According to r²SCAN+rVV10, a freestanding (001)-oriented HfO2 thin film 3 cation layers thick, cut from the ferroelectric orthorhombic Pca2_1 phase (spontaneous polarization along c, (1×2) supercell, 1 O²⁻/52 Å² shifted from the − face to the + face) (remark: not checked against measurements; it may have no barrier to the lower form; only metastable) has a longitudinal surface stress along the 5.01 Å edge of the surface cell (negative if compressive) of -0.44 N/m, a tension-positive surface stress at right angles to the cell's 5.01 Å side of 0.87 N/m and an absolute in-plane shear surface stress parallel to the 5.01 Å cell edge of 0.51 N/m.
At the rev-vdW-DF2 level, the reaction CH3NCH2* + O* → CH3NCH* + OH* on the Mo(111) surface (remark: not checked against measurements) shows a ΔE_rxn (species adsorbed separately) of 0.50 eV.
According to RPBE//r²SCAN+rVV10, the etch step (*Ge)(*Si)(*SiH)SiF + HF(g) + H2O(g) → (*Ge)(*SiH)SiF2 + *SiH + H2O(g) (HF breaking the Si-Si back bond, with H2O as the proton's relay; Ge in place of one of the site's Si neighbours) on Si(100)-(2×1), with one H on each dimer atom (1.18 nm² cell) (remark: not checked against measurements) has a pre-reaction coadsorption energy of both molecules, negative when bound of -0.27 eV, a reaction energy from the separated reactants to the separated products of -0.38 eV, an energy of the adsorbed product state with respect to the separated reactants of -0.27 eV and a reaction energy of the product desorption step of -0.11 eV.
According to optB88-vdW//rev-vdW-DF2, the reaction Rh(MeCp)* + O* → Rh* + cyclo[C(CH3)(O)CHCHCHCH]* on Rh(111) (remark: the same calculation in rev-vdW-DF2 missed its lab check; the saddle is only one stage's, and another may be higher; a much lower path may exist; DFT didn't follow the whole path) has an Ea relative to separately adsorbed reactants of 2.12 eV.
At the RPBE level, regular Si-O bonding site near the all-amorphous interface of La2O3 on SiO2 (2.7 Å into the amorphous SiO2 from interface 1, total charge 0, reaction: Si-O + a free H atom → Si• + H-O) (remark: one path at one site in one model; an end point may not be fully relaxed; may include a change elsewhere in the stack; more than one step, with one saddle converged; the path dips below its start; no saddle lies above both ends; not checked against measurements) shows an ETS − EIS of 0.00 eV.
According to rev-vdW-DF2, NH3 adsorbed on Ru(0001) precovered with 1.3 chd per nm² (1.59 nm² cell, chd: 1,3-cyclohexadiene) (remark: the search may have missed a lower arrangement of the layer) has a net charge of the adsorbed species by Bader analysis of 0.11 e, a work-function difference between the surface with and without the adsorbate of -0.37 eV and a largest harmonic frequency of the adsorbed species of 3423 cm-1.
At the PBEsol on r²SCAN geometries level, Ag diffusion via vacancies in CuAl2 intermetallic [#140] (Al-site substitutional–vacancy pair, vacancy also on the Al site) (remark: not checked against measurements; activation energies built on it missed their lab check) shows an Em in the (110) plane of 0.80 eV, an upper bound on the migration barrier for three-dimensional diffusion of 1.21 eV and a highest transition-state energy among the impurity hops, referenced to the ground-state impurity–vacancy complex of 0.87 eV.
According to RPBE on rescaled PBEsol geometries, a (331)-oriented surface of nickel silicide (NiSi2) (fluorite structure, unreconstructed, stoichiometric, vicinal to (111), terraces terminated by a complete Si-Ni-Si trilayer, most stable edge termination in PBEsol at mid-range chemical potentials, lowest-coordinated atom 6-fold Ni) (remark: not checked against measurements) has a surface energy σ of 1.0 J m⁻².
At the DFT (r2SCAN) level, wz-GaN with a cation-site Yb concentration of 33.3% (fully relaxed Ga32Yb16N48 supercell, one special quasi-random structure) (remark: not checked against measurements) shows a longitudinal wave velocity along the c axis at constant electric displacement of 5.71 km s⁻¹.
At the collision theory for hard spheres 5 Å across level, the gas-phase insertion pathway from NbI5 + SiH2 to Nb(SiH2I)I4 (remark: not checked against measurements; no saddle was found, and the real rate may be far lower; may be far slower at low pressure) shows a decadic logarithm of an upper limit on the reaction rate constant in cm³ per molecule per second at 100 °C in the high-pressure limit of -9.4, a decadic logarithm of an upper limit on the reaction rate constant in cm³ per molecule per second at 200 °C in the high-pressure limit of -9.3, a decadic logarithm of an upper limit on the reaction rate constant in cm³ per molecule per second at 300 °C in the high-pressure limit of -9.3 and a decadic logarithm of an upper limit on the reaction rate constant in cm³ per molecule per second at 400 °C in the high-pressure limit of -9.3.
According to PBEsol + dilute-defect thermodynamics with r²SCAN vibrations, Si_W in tungsten silicide (W5Si3) [#140] (site symmetry m.., multiplicity 16) (remark: not checked against measurements) has a lg cd at thermal equilibrium, 400 °C, stoichiometric material, cd per lattice site of -13.2, a lg cd at thermal equilibrium, 400 °C, +0.2 at.% Si off stoichiometry, cd per lattice site of -7.3 and a lg cd at thermal equilibrium, 400 °C, +0.2 at.% W off stoichiometry, cd per lattice site of -16.2.
According to LAK on r²SCAN geometries, an H atom (neighbours In at 1.75 Å (which has 5 O), In at 1.88 Å (5 O); nearest O at 2.46 and 2.61 Å) at interstitial H (charge -1; as H on metal; nearest metals In at 1.8 Å, In at 1.9 Å, Ga at 2.8 Å, In at 3.4 Å and Ga at 3.5 Å) in amorphous In-Ga-Zn oxide (In:Ga:Zn = 2:1:1) (remark: such values missed their lab check, which had only other elements; a learned potential made the glass; usually not the lowest form at this charge) has a C_Q(²H) of 0.082 MHz and a quadrupolar asymmetry of 0.24.